DFT results

At the r2SCAN-D4//PBE0-D3(BJ) level, the gas-phase reaction HfCl4 + H2S → HfCl3(SH) + HCl (remark: not checked against measurements) shows a 298 K reaction enthalpy of 65.6 kJ/mol.

According to PW6B95-D3(BJ)//ωB97X-D3(BJ), gas-phase abstraction from SiH₂Cl₂ by SiH₃ to form SiH₂Cl and SiH₃Cl has a ΔH_r(T = 298 K) of 4.4 kJ/mol.

According to CCSD(T)//ωB97X-D3(BJ), GaF₃ + TiCl₄ → GaClF₂ + TiCl₃F (gas-phase ligand exchange) (remark: not checked against measurements) has a ΔH_r(T = 298 K) of -49.3 kJ/mol.

At the r2SCAN-D4//PBE0-D3(BJ) level, the gas-phase reaction Te(NEt2)2 + NH3 → Te(NH2)(NEt2) + HNEt2 (remark: not checked against measurements) shows a 298 K reaction enthalpy of 5.0 kJ/mol.

At the ωB97M-V//PBE0-D3(BJ) level, the gas-phase reaction WBr6 + H2 → WHBr5 + HBr (remark: not checked against measurements) shows a 298 K reaction enthalpy of 28.4 kJ/mol, a Gibbs free energy of reaction at 298 K and 1 bar of 8 kJ/mol, a Gibbs free energy of reaction at 500 K and 1 bar of -5 kJ/mol and a Gibbs free energy of reaction at 700 K and 1 bar of -18 kJ/mol.

According to CCSD(T)//PBE0-D3(BJ), the gas-phase reaction Zr(NMe2)3(NEt2) → ZrH(NMe2)3 + EtN=CHMe (remark: not checked against measurements) has a 298 K reaction enthalpy of 173.1 kJ/mol.

According to rev-vdW-DF2//PBE0-D3(BJ), the gas-phase reaction Al(CH3CH(CH2)CH3)2I → Al(CH3CH(CH2)CH3)(CH3CHCH2)I + CH3 (remark: not checked against measurements) has a ΔH_r(T = 298 K) of 304.9 kJ/mol.

At the CCSD(T)//ωB97X-D3(BJ) level, WCl₆ + AlI₃ → WCl₅I + AlClI₂ (gas-phase ligand exchange) (remark: not checked against measurements) shows a ΔH_r(T = 298 K) of -6.3 kJ/mol.

At the r2SCAN-D4//ωB97X-D3(BJ) level, the gas-phase reaction HfCpCl3 + cyclo[OSiH2OSiH2OSiH2] → Hf(OSiH2OSiH2OSiH2Cl)CpCl2 (second reactant: a molecular model of a siloxane ring of three Si; surface modeled: silica) (remark: not checked against measurements) shows a ΔH_r(T = 298 K) of -16.3 kJ/mol.

According to r2SCAN-D4//ωB97X-D3(BJ), the gas-phase oxygen transfer Rh(acac) + N2O → RhO(acac) + N2 (acac: acetylacetonate) (remark: the same calculation in ωB97M-V missed its lab check on transition metals' reaction enthalpies; a ground state's spin is unsure) has a ΔH_r(T = 298 K) of -243.9 kJ/mol.

According to CCSD(T)//PBE0-D3(BJ), the gas-phase reaction SiH2(NEt2)2 → SiH3(NEt2) + EtN=CHMe (remark: not checked against measurements) has a 298 K reaction enthalpy of 140.9 kJ/mol.

At the PW6B95-D3(BJ)//ωB97X-D3(BJ) level, the bimolecular gas-phase insertion step SiH₂ + SiHCl₃ → SiH₃SiCl₃ shows a ΔH_r(T = 298 K) of -236.0 kJ/mol.